Calculated properties

We ran r²SCAN on Ti48PS24 (P2/m) (no spin) and found that its density is 4.79 g/cm³, its cohesive energy is 5.28 eV/atom and its states at Fermi level is 0.599 per eV per atom. When CuInGeTe4 (I-4) is calculated with r2SCAN+rVV10, the density is 5.75 g/cm³, the energy above competing phases is 18 meV/atom and the cohesive energy is 3.17 eV/atom. We ran r²SCAN on ScTiO (P3m1) (no spin) and found that its density is 4.39 g/cm³, its cohesive energy is 5.83 eV/atom and its states at Fermi level is 0.933 per eV per atom. Experiment gives SrCu2GeSe4 (orthorhombic, Ama2) a density of 5.279 g/cm³ (single crystal, from X-ray cell). When SrCu2GeSe4 (P3121) is calculated with r²SCAN, the density is 5.20 g/cm³, the energy above competing phases is 20 meV/atom and the cohesive energy is 3.75 eV/atom. Measurements on ZnIn2S4 (R3m) find a density of 4.42 g/cm³ ((III)a layered polytype). When rhombohedral zinc thioindate (R3m) is calculated with r2SCAN+rVV10, the density is 4.42 g/cm³, the energy above competing phases is 79 meV/atom and the cohesive energy is 3.50 eV/atom. When Zr4BN2 (C2/m) is calculated with r²SCAN, the density is 6.47 g/cm³, the energy above competing phases is 63 meV/atom, the cohesive energy is 6.84 eV/atom and the states at Fermi level is 0.34 per eV per atom. We ran r2SCAN+U on sodium iron double molybdate (C2/c) and found that its density is 3.73 g/cm³ and its energy above competing phases is 2 meV/atom. We ran r²SCAN on Lu2TiO5 (Pnma) and found that its density is 7.76 g/cm³, its energy above competing phases is -4 meV/atom and its cohesive energy is 7.14 eV/atom. We ran r²SCAN on CeIr3B2 (P6/mmm) and found that its density is 15.04 g/cm³, its energy above competing phases is 5 meV/atom, its cohesive energy is 7.04 eV/atom and its states at Fermi level is 0.36 per eV per atom. When Nd3Au3Bi4 (I-43d) is calculated with HSE06+D3, the density is 12.22 g/cm³ and the energy above competing phases is -63 meV/atom. When Nb3Mo5 (Im-3m) is calculated with r²SCAN, the density is 9.61 g/cm³, the energy above competing phases is 10 meV/atom, the cohesive energy is 6.04 eV/atom and the states at Fermi level is 0.48 per eV per atom. We ran r²SCAN on Ni32B (Pm-3m) (no spin) and found that its density is 9.21 g/cm³, its cohesive energy is 4.59 eV/atom and its states at Fermi level is 2.979 per eV per atom.